Bi2 Sb2 Se3 Te3 (P-1, triclinic), iodine substituting for selenium (I_Se) (3-fold site), 1/9 substitution by GGA-PBEsol => calculated E_LUMO − E_HOMO 0.000 eV
MgCdSSe (P3m1), neutral Mg-on-Cd antisite, 36-atom cell, from the pure elements by rev-vdW-DF2 (remark: doubtful: it includes the strain energy of another functional's geometry) => defect formation enthalpy ΔHf -1.60 eV
AuAg (R-3m), (10-10) surface, 6.8 Å film by WC => D(E) averaged from about 0.2 eV below to about 0.2 eV above EF 0.336 states/eV per atom
indium gallium phosphide In2Ga3P5 (Cm, monoclinic), (010) facet, thickness t = 8.0 Å by GGA-PBE => surface formation energy 0.63 J/m^2